First-principles data

At the r2SCAN level, intermetallic HoIrSn in P-62m, No. 189 shows a mass density of 12.70 g/cm^3, an energy relative to competing phases of -79 meV/atom and a total DOS at the Fermi energy of 0.62 per eV per atom.
According to r2SCAN, GaNTi2 MAX phase has a mass density of 5.78 g/cm^3, an energy relative to competing phases of -42 meV/atom, a cohesive energy Ec of 5.57 eV per atom and a total DOS at the Fermi energy of 0.41 per eV per atom. In experiments on it, the density is 5.73 g/cm³ (hexagonal, from lattice parameters).
At the r2SCAN level, YAG garnet shows a K0 of 187 GPa. When Y3Al5O12 (Ia-3d) is measured, the bulk modulus is 180.3 GPa (garnet).
At the HSE06 level, CaGeO3 (calcium metagermanate) in Cmcm, No. 63 shows a calculated smallest valence-to-conduction band separation at the same k-point of 4.53 eV and a bandgap calculated with spin–orbit coupling (SOC) of 4.53 eV.
At the r2SCAN level, the strontium bismuth oxide SrBi2O6 in P-31m, No. 162 shows a ΔEf of -1.5 eV per atom.
According to r²SCANh, ordered MgTe0.25Se0.75 in R-3m, No. 166 has a net magnetization of 0.0 μB/atom.
According to r²SCAN+rVV10, ClGdSi in P-3m1, No. 164 has a shear modulus of elasticity of 16 GPa and a Young modulus of 42 GPa.
According to r2SCAN, intermetallic Dy2Cu2Sn in Cmmm, No. 65 has a volume per atom of 21 Å^3/atom.